DFT results

According to ωB97M-V//r2SCAN+rVV10, the reaction O-AlEt2* + O3 → O-AlEt(CH2CH2-OOOH)* (oxidant's insertion; following O-H* + AlEt3 → O-AlEt2* + C2H6; the grafted Al is bonded to one O and one OH of the surface) on silanol-terminated SiO2(101) in the α-cristobalite structure, α_OH = 4.9 OH/nm² (single silanols only) (1.63 nm² supercell) (remark: not checked against measurements; a higher saddle may lie on the way; a lower path may exist; a spin crossing wasn't calculated; a structure isn't fully relaxed; an electron probably moves on adsorption; its electronic state is in doubt; one determinant describes ozone poorly; the surface has already gained unpaired spins) has an activation barrier (from the adsorbed state) of 1.11 eV.